## Ti7W5 (Cmmm, #65)
PET-OMat-S (machine-learned potential) results
incompressibility: 153 GPa

## Zn2Hg2Se3S (Pm, #6)
SevenNet-0 (machine-learned potential) results
incompressibility: 48 GPa

## Fe3Co2PdNi6 (Pmm2)
EAM (force field) results
incompressibility: 154 GPa

## KZnCl3 (Pm-3m, #221)
DFT-PBEsol results
incompressibility: 42 GPa

## CaTiIrAl (F-43m, #216)
DFT (LDA) results
incompressibility: 141 GPa

## Au2AgSn (P4/mmm, #123)
MACE-MPA-0 (machine-learned potential) results
incompressibility: 83 GPa

## CdGeS2 (P4/mmm, #123)
GAM results
incompressibility: 56 GPa

## SrAuNi4 (P-6m2, #187)
PET-OMat-S (machine-learned potential) results
incompressibility: 108 GPa

## MnFePt4Ga2 (P4/mmm, #123)
DFT-PBEsol results
incompressibility: 213 GPa

## CuNi3S4 (P-43m)
DFT-PBEsol results
incompressibility: 54 GPa

## FrRbK2Cl4 (P2/m, #10)
DFT-PBEsol results
incompressibility: 17 GPa

## Ti6Ga2O (Fm-3m, #225)
SevenNet-0 (machine-learned potential) results
incompressibility: 140 GPa